| Compound | Space group | System | Functional | Remark | E_surf [J/m^2] |
|---|---|---|---|---|---|
| RuWN2 | P3m1 | (11-20) surface, 5.6 Å film | DFT (PBE) | doubtful: it includes the strain energy of another functional's geometry | 1.35 |